{"compound": "amorphous In-Ga-Zn oxide (In:Ga:Zn = 1:4:1)", "system": "O atom (bonded to 1 In and 2 Ga; to 3 Ga without the defect; 2.30 Å from the defect) at an O vacancy (charge +2; the missing O was bonded to 3 In and 1 Ga; nearest metals In at 2.4 Å, In at 2.5 Å, In at 2.5 Å, Ga at 2.5 Å and Ga at 3.2 Å)", "method": "r²SCAN", "remark": "such values missed their lab check; a learned potential made the glass; includes a lasting rearrangement of the glass", "¹⁷O C_Q [MHz]": 5.97, "asymmetry parameter η of the electric field gradient tensor": 0.61}
{"compound": "a-GaZnO (Ga:Zn = 1:2)", "system": "Zn atom (bonded to 4 O; 3.34 Å from the defect) at an O vacancy holding one H (charge -1; as H on metal; the missing O was bonded to 1 Ga and 3 Zn; nearest metals Zn at 1.8 Å, Zn at 1.9 Å, Ga at 2.3 Å, Zn at 2.4 Å and Zn at 3.3 Å)", "method": "r²SCAN", "remark": "such values missed their lab check; a learned potential made the glass; metals trap two of the electrons, and in HSE06 such forms are almost never as stable as charge +1; includes a lasting rearrangement of the glass", "C_Q(⁶⁷Zn) [MHz]": -18.5, "asymmetry parameter η of the electric field gradient tensor": 0.51}